Calculated properties

cubic Co21Mo2B6 (space group Fm-3m, no. 225) by DFT-PBE → cell length a 10.44 Å [measured: a = 10.505 Å (Cr23C6 type (tau))]
tetragonal ordered Sn0.0625Si0.4375Ge0.5 (space group P-4m2, no. 115), +4.5% shear deformation between [001] and [100] by DFT-PBEsol → E_strained − E_unstrained 8.758 meV atom⁻¹, shear stress 2.801 GPa
tetragonal ordered Ba0.5Ca0.5HfO3 (space group P4/mmm, no. 123) by SevenNet-l3i5 (machine-learned potential) → minimum optical phonon frequency ω_min at the Γ point (imaginary modes negative) -132.8 cm-1
cubic MnNaH3 (space group Pm-3m, no. 221), -0.75% isotropic strain within the (111) plane by DFT-HSE06 (remark: not the ground state) → calculated band gap 2.50 eV
tetragonal Tl2V3Sc3C2 (space group P-4m2, no. 115), -1% isotropic strain within the (110) plane by PET-OMat-S (machine-learned potential) → volume per atom 16.0 Å^3/atom
ordered W0.5Mo0.5S2, 2D sheet, εyy = +3%, other strain components zero, y in-plane and ⊥ shortest lattice vector by DFT-PBEsol → mean distance to the closest neighbouring atom 2.398 Å, geometric thickness (center to center of the outermost atoms) 3.092 Å, minimum first-shell coordination distance d_min of Mo 2.397 Å, maximum first-shell bond length around molybdenum 2.425 Å
orthorhombic PbSc2MgO6 (space group Imm2, no. 44) by DFT-r2SCAN → calculated band gap 0.94 eV
rhombohedral MgGeSi2O6 (space group R3, no. 146) by rev-vdW-DF2 → formation enthalpy -2.47 eV/atom